Crystal  Symmetry  Case  Functional  n_film(242 nm)  k_film(242 nm)
barium bismuth tantalate (BaBi₂Ta₂O₉)  Fmm2  gap: HSE06, wavelength: 242, period: 100, width: 30, height: 150  r2SCAN with the gap of HSE06, with independent particles  2.98  0.21